CCSD(T)//ωB97X-D3(BJ) predicts that the vapor-phase ligand metathesis of Ti(CH3)Cl3 with SiH2Cl2 giving TiH(CH3)Cl2 and SiHCl3 (remark: not checked against measurements) has an enthalpy change from reactants to products at 298 K of 103.4 kJ/mol.

PW6B95-D3(BJ)//ωB97X-D3(BJ) predicts that the gas-phase reaction Hf(MeCp)2(CH3)2 + cyclo[NHSiH2NHSiH2] → Hf(NHSiH2NHSiH2(cyclo[C(CH3)CHCHCHCH]))(MeCp)(CH3)2 (second reactant: a molecular model of a silazane ring of two Si; surface modeled: silicon nitride) (remark: not checked against measurements; the new group bends back onto the metal, which a surface may not allow; a structure keeps a stray imaginary mode) has an enthalpy change from reactants to products at 298 K of 26.8 kJ/mol.

ωB97M-V//ωB97X-D3(BJ) gives the gas-phase oxidative addition Ir(EtCp) + HBr → IrH(EtCp)Br (remark: this method missed its lab check on transition metals' reaction enthalpies; strong spin-orbit coupling is left out) an enthalpy change from reactants to products at 298 K of -363.8 kJ/mol, a ΔG_rxn (100 °C, 1 bar) of -301.3 kJ/mol, a ΔG_rxn (200 °C, 1 bar) of -284.0 kJ/mol, a ΔG_rxn (300 °C, 1 bar) of -266.7 kJ/mol and a ΔG_rxn (400 °C, 1 bar) of -249.4 kJ/mol.

CCSD(T)//ωB97X-D3(BJ) gives Ga(CH3)3 + HBr → Ga(CH3)2Br + CH4 (gas-phase protonolysis) an enthalpy change from reactants to products at 298 K of -158.0 kJ/mol.

PBE0-D3(BJ)//ωB97X-D3(BJ) predicts that the gas-phase abstraction WH2Cp2 + CF3 → WHCp2 + CHF3 (remark: the same calculation in ωB97M-V missed its lab check on transition metals' reaction enthalpies; strong spin-orbit coupling is left out) has an enthalpy change from reactants to products at 298 K of -128.9 kJ/mol.

ωB97M-V//ωB97X-D3(BJ) predicts that gas-phase N2H4 addition to Mo((CH3)3CN)2(N(CH3)2)2 forming Mo((CH3)3CNH)((CH3)3CN)(N(CH3)2)2(NH2NH) (remark: not checked against measurements) has an enthalpy change from reactants to products at 298 K of 17.3 kJ/mol, a ΔG_rxn (100 °C, 1 bar) of 93.6 kJ/mol, a ΔG_rxn (200 °C, 1 bar) of 112.9 kJ/mol, a ΔG_rxn (300 °C, 1 bar) of 131.7 kJ/mol and a ΔG_rxn (400 °C, 1 bar) of 150.1 kJ/mol.

PBE0-D3(BJ)//ωB97X-D3(BJ) predicts that B(CH3)3 + HI → BI(CH3)2 + CH4 (gas-phase protonolysis) has an enthalpy change from reactants to products at 298 K of -72.9 kJ/mol.

PW6B95-D3(BJ)//ωB97X-D3(BJ) predicts that the gas-phase abstraction Cu(P(CH3)3)Cp + O → Cu(P(CH2)(CH3)2)Cp + OH (remark: the same calculation in ωB97M-V missed its lab check on transition metals' reaction enthalpies) has an enthalpy change from reactants to products at 298 K of -12.5 kJ/mol.

PW6B95-D3(BJ)//ωB97X-D3(BJ) predicts that the gas-phase protolysis SiH(CH3)(OCH3)2 + CH3OH → SiH(OCH3)3 + CH4 has an enthalpy change from reactants to products at 298 K of -116.5 kJ/mol.

ωB97M-V//ωB97X-D3(BJ) gives the gas-phase abstraction Ru(MeCp)2 + CH3 → Ru(cyclo[C(CH2)CHCHCHCH])(MeCp) + CH4 (remark: this method missed its lab check on transition metals' reaction enthalpies) an enthalpy change from reactants to products at 298 K of -48.6 kJ/mol, a ΔG_rxn (100 °C, 1 bar) of -48.2 kJ/mol, a ΔG_rxn (200 °C, 1 bar) of -48.0 kJ/mol, a ΔG_rxn (300 °C, 1 bar) of -47.7 kJ/mol and a ΔG_rxn (400 °C, 1 bar) of -47.4 kJ/mol.

ωB97M-V//ωB97X-D3(BJ) predicts that the vapor-phase ligand metathesis of Zr(C2H5)F3 with Zn(C2H5)2 giving Zr(C2H5)2F2 and Zn(C2H5)F (remark: not checked against measurements) has an enthalpy change from reactants to products at 298 K of 114.1 kJ/mol, a ΔG_rxn (100 °C, 1 bar) of 114.1 kJ/mol, a ΔG_rxn (200 °C, 1 bar) of 114.2 kJ/mol, a ΔG_rxn (300 °C, 1 bar) of 114.2 kJ/mol and a ΔG_rxn (400 °C, 1 bar) of 114.2 kJ/mol.

r²SCAN-D4//ωB97X-D3(BJ) predicts that the gas-phase abstraction Ti(CH3)2Cp2 + Cl → Ti(CH2)(CH3)Cp2 + HCl (remark: the same calculation in ωB97M-V missed its lab check on transition metals' reaction enthalpies) has an enthalpy change from reactants to products at 298 K of -43.0 kJ/mol.